First-principles data

1. In2AuAgTe8 [P-1]: r2SCAN+SOC electronic DOS in a window of about ±0.4 eV centered on the Fermi energy 0.383 states/eV per atom
2. Ni3Sn-type InTi3, Bi on the In site, 1 in 6: hybrid DFT (HSE06) electronic DOS in a window of about ±0.4 eV centered on the Fermi energy 0.640 states/eV per atom